Calculated properties

Formula & Space group & Case & Method & Highest long-lived on-site d-electron moment in the paramagnetic (PM) phase [μ_B] & Highest instantaneous on-site magnetic moment of the d electrons [μ_B] \\
\hline
Fe4Ir2GaGe & P-4m2 & neutral Ga vacancy, 32-atom cell & PBEsol+DMFT & 2.574 & 2.786 \\